First-principles data

ScZr$_{2}$Ag (space group P4mm) was studied in r2SCAN meta-GGA, where its density of states at the Fermi level equals 0.75 per eV per atom.

CaAg4 (space group I4/m) was studied in r2SCAN meta-GGA, where its density of states at the Fermi level equals 0.34 per eV per atom.

Sr$_{3}$Ag$_{2}$Ga$_{4}$ (space group C2/m) was studied in r2SCAN meta-GGA, where its density of states at the Fermi level equals 0.46 per eV per atom.

Within r2SCAN meta-GGA, PdAu$_{2}$Sb$_{4}$ (space group C2/m) is found to have a density of states at the Fermi level of 0.48 per eV per atom.